Calculated properties

tetragonal Ba<sub>2</sub>FeO<sub>6</sub>Ta (P4/mmm, No. 123), P4/mmm-type order, 33% pairs of dissimilar atoms
functional: PBEsol+DMFT
largest screened d-shell local moment in the paramagnetic phase: 4.646 Bohr magnetons
largest instantaneous d-shell magnetic moment: 4.681 Bohr magnetons

Na2CdBr4 (Cmmm), -0.75% uniaxial strain along [001]
functional: DFT-LDA
remark: doubtful
hole effective mass (harmonic mean over directions): 1.759 m0

orthorhombic NTe (Cmcm, No. 63), initial symmetry P21/c
functional: LDA (VWN)
electronic DOS in a window of about ±0.4 eV centered on the Fermi energy: 0.225 states/eV per atom

tetragonal Cu<sub>2</sub>HfMgSe<sub>4</sub> (I-4, No. 82)
functional: GGA-PBEsol
E<sub>f</sub>: -0.71 eV per atom

Ba2GaNbO6 (P4/mmm), -2.4% uniaxial strain along [100], other dimensions held
functional: HSE
remark: doubtful
electron band mass: 0.43 m0

YGaN2 (P3m1)
functional: r²SCAN
arithmetic mean of the Voigt and Reuss shear moduli: 40.93 GPa
VRH-averaged elastic modulus E: 111.5 GPa
stiffness matrix element C11: 200.0 GPa
stiffness matrix element C12: 87.28 GPa
stiffness matrix element C13: 103.5 GPa

orthorhombic GaSbSc<sub>2</sub> (Cmcm, No. 63), -2.4% strain applied along the [001] axis
functional: GGA-PBEsol
volume: 21.8 Å^3/atom

orthorhombic C<sub>2</sub>CoSc (Amm2, No. 38)
functional: GGA-PBEsol
compression modulus: 197 GPa

orthorhombic Mo<sub>4</sub>Ni (Fmmm, No. 69)
functional: SevenNet-0 (machine-learned potential)
compression modulus: 235 GPa

tetragonal HfK<sub>2</sub>O<sub>6</sub>Ta (P4/mmm, No. 123), P4/mmm-type order, 33% pairs of dissimilar atoms
functional: r²SCAN
electronic DOS in a window of about ±0.4 eV centered on the Fermi energy: 0.498 states/eV per atom
relative energy E<sub>rel</sub> (reference: Fm-3m ordering): 20.95 meV per atom

orthorhombic HfSi<sub>4</sub>TiW<sub>2</sub> (Pmmm, No. 47)
functional: GGA-PBEsol
volume: 14.8 Å^3/atom

hexagonal NiPSbZr<sub>2</sub> (P6<sub>3</sub>/mmc, No. 194)
functional: GGA-PBEsol
volume: 18.0 Å^3/atom